{"compound": "restructured fluorinated β-phase Ga2O3(010) slab with bridging and terminal F, 2.2 O per square nanometre each swapped for 2 F", "system": "1.37 nm² surface cell", "method": "r²SCAN+rVV10", "remark": "a rebuilt layer, which a real surface needn't reach", "VBM of the upper half of the slab vs. vacuum [eV]": -8.77}
{"compound": "the reaction TaI5(g) + NH3(g) → TaN(s) + 3/2 H2(g) + 5/2 I2(g)", "method": "RPBE//rev-vdW-DF2", "remark": "this method missed its lab check, putting depositions too far uphill", "reaction energy from total electronic energies [eV]": 2.17, "ΔG at 200 °C with each gas at 1 bar [eV]": 0.83, "ΔG at 300 °C with each gas at 1 bar [eV]": 0.62, "ΔG at 400 °C with each gas at 1 bar [eV]": 0.41}
{"compound": "sinoite (disilicon dinitride oxide)", "system": "substitutional cobalt impurity at the silicon site, q = -1, S = 2, approximate C1 symmetry", "method": "PBEsol on HSE06 geometries", "net unpaired spin on all cobalt atoms combined [electrons]": 2.79, "net unpaired spin on all nitrogen atoms combined [electrons]": 0.82, "net unpaired spin on all oxygen atoms combined [electrons]": 0.26, "net unpaired spin on all silicon atoms combined [electrons]": 0.13}
{"compound": "a shorted capacitor of polar (Pca21) Hf0.5Zr0.5O2 (001) between Ta-ended TaN(111) electrodes", "system": "8 cation planes thick, ordered alloy, rock-salt TaN strained to fit the film, abrupt single-domain model, polarization counted from cubic fluorite, with 1/2 H added for each outermost cation at its top interface, polarized toward the top interface, planes counted from the interface that the polarization points away from", "method": "r²SCAN+rVV10", "remark": "not checked against measurements; an electrode reconstructed", "layer-resolved density of states at EF for cation layer 1 [per eV per cation]": 0.28, "layer-resolved density of states at EF for cation layer 2 [per eV per cation]": 0.014, "layer-resolved density of states at EF for cation layer 3 [per eV per cation]": 0.0014, "layer-resolved density of states at EF for cation layer 4 [per eV per cation]": 0.00018, "layer-resolved density of states at EF for cation layer 5 [per eV per cation]": 0.00031, "layer-resolved density of states at EF for cation layer 6 [per eV per cation]": 0.0037}
{"compound": "isolated Au atom on substrate-free 1H-MoTe2 single layer with a through-thickness Te divacancy, one Te atom missing from each face at the same lateral site", "method": "HSE06+rVV10 on r²SCAN+rVV10 geometries", "remark": "the same calculation in r2SCAN+rVV10 missed its lab check; at its deepest site the atom has taken the place of one Mo, which it pushed off", "E_sheet + E_free atom − E_sheet+atom at the most stable site [eV]": 3.54, "energy of the most strongly bound site measured from the adatom state on the pristine sheet [eV]": -2.29}
{"compound": "OH-terminated α-cristobalite SiO2(101) bearing 4.9 single Si–OH groups per square nanometer", "system": "surface O atom (bonded to Si, and to Ni of the adsorbate; accepting an H bond from O; level with the adsorbate-free surface's top heavy atom) beside the adsorbed product of the step O-H* + Ni(iPr-amd)2 → O-Ni(iPr-amd)* + HiPr-amd (iPr-amd = N,N'-diisopropylacetamidinato), surface coverage 0.61 nm⁻²", "method": "r²SCAN ΔSCF on r²SCAN+rVV10 geometries", "remark": "its lab check passed, but had no case like this; the product may have lower forms", "binding energy Eb of the oxygen 1s level with respect to the vacuum level of the surface without adsorbates (calibrated to one measured line) [eV]": 536.22, "EB(O 1s) − EB(substrate O 1s) [eV]": -1.75, "O 1s XPS shift due to initial-state effects, measured from the substrate's own peak [eV]": -0.96, "final-state contribution to the O 1s core-level shift relative to the substrate peak [eV]": -0.79}
{"compound": "Al0.67Sc0.33N, layered hexagonal, buckling suppressed by constraint, cation-site dopants Zn (8.33%) and Hf (8.33%)", "system": "zero stress, one Al24Sc16Hf4Zn4N48 special quasirandom structure (SQS)", "method": "GGA-PBEsol", "remark": "not checked against measurements", "relative energy (wurtzite phase = 0) [meV per formula unit]": 19.0}
{"compound": "Ta(CH3)3Cl2* → Ta(CH3)3Cl* + Cl* over Al-terminated Al3Ta(110) in the presence of 7.2 CH3 per nm²", "system": "surface cell area 1.4 nm²", "method": "optB88-vdW//rev-vdW-DF2", "remark": "the same calculation in rev-vdW-DF2 missed its lab check on clean surfaces' barriers; the layer has a lower arrangement that the search missed; only an estimate, as no saddle converged", "intrinsic activation energy of the surface step, from the adsorbed reactant [eV]": 1.73, "apparent activation barrier, referenced to the gas-phase reactant [eV]": 1.24}
{"compound": "amorphous In-Ga-Zn-O (In:Ga:Zn = 2:3:1)", "system": "O atom (bonded to 2 Ga and 1 Zn at 1.83 to 1.96 Å), quenched sample no. 3, free of defects", "method": "r²SCAN with semicore states", "remark": "such values missed their lab check; a learned potential made the glass", "¹⁷O C_Q [MHz]": 5.00}
{"compound": "the reaction Al(C2H5)3* → Al(C2H5)2* + C2H5* on Al-terminated RuAl(100) precovered with 1.9 dmbd per nm²", "system": "1.61 nm² cell, dmbd: 2,3-dimethylbutadiene", "method": "rev-vdW-DF2", "remark": "the layer rearranges into a higher form than its reference, and a lower one may exist", "Al–C distance in the transition state, breaking bond [Å]": 3.48, "modulus of the imaginary harmonic frequency of the transition structure on a rigid slab [1/cm]": 76, "transition-state net Bader charge of the adsorbate [e]": -0.39, "ZPE correction to Ea,fwd [eV]": -0.09}
{"compound": "amorphous HfAl2O5 with one added Rh atom", "system": "charge state q = -1, electron chemical potential at midgap, average over the cells' most stable sites", "method": "HSE06 on r²SCAN geometries", "remark": "not checked against measurements; a learned potential made the glass; the glass settled further in some cells", "solution energy relative to an isolated Rh atom [eV]": -0.90}
{"compound": "wurtzite gallium(III) nitride", "system": "defect pair of a substitutional boron impurity at the gallium site and a substitutional manganese impurity at the gallium site, charge +1, spin 3/2, about C1 symmetry, nucleus: Mn with 4 N at 1.87 to 1.94 Å, part of the defect and with the most spin", "method": "PBEsol on HSE06 geometries", "remark": "not checked against measurements", "e²Qq/h (⁵⁵Mn) [MHz]": -71.5}
{"compound": "amorphous In-Ga-Zn-O (In:Ga:Zn = 5:1:6)", "system": "Zn atom (neighbours O at 1.91, 1.96, 1.98, 2.10 and 2.27 Å; nearest metal Zn at 2.83 Å; 2.67 Å from the defect) at interstitial H (charge +1; as a hydroxyl; nearest metals In at 2.6 Å, In at 2.6 Å, Zn at 2.7 Å, Zn at 2.7 Å and In at 3.0 Å)", "method": "HSE06 ΔSCF on r²SCAN geometries", "remark": "not checked against measurements; a learned potential made the glass; without the cell's charged background, about 0.2 eV higher per unit of positive charge", "Zn 2p binding energy relative to the average for zinc in the defect-free film [eV]": -0.49}
{"compound": "trinickel silicide", "space_group": "Pm-3m, cubic", "system": "ordered fcc (L1_2), tensile axis ∥ [111], σij = 0 except for the axial component", "method": "GGA-PBEsol", "remark": "past the first instability in r2SCAN", "σ_true at 10% tensile strain [GPa]": 26.3, "σ_true at 12.5% tensile strain [GPa]": 30.0, "σ_true at 15% tensile strain [GPa]": 32.6, "σ_true at 17.5% tensile strain [GPa]": 34.3, "σ_true at 20% tensile strain [GPa]": 35.3, "σ_true at 22.5% tensile strain [GPa]": 35.6}
{"compound": "bare Ir(111)", "system": "reaction CCTBA → CO* + C11H10Co2O5* (dissociative adsorption), 1.02 nm² cell", "method": "r²SCAN+rVV10", "remark": "the saddle may be that of another motion", "q_Bader of the reacting Co atom at the TS [e]": 0.67, "q_Bader of the reacting C atom at the TS [e]": 1.00}
{"compound": "argutite (germanium oxide)", "system": "substitutional cadmium impurity at the germanium site, charge -1, spin 1/2, about D2h symmetry", "method": "r²SCAN on HSE06 geometries", "net unpaired spin on all cadmium atoms combined [electrons]": 0.18, "net unpaired spin on all germanium atoms combined [electrons]": -0.01, "net unpaired spin on all oxygen atoms combined [electrons]": 0.83}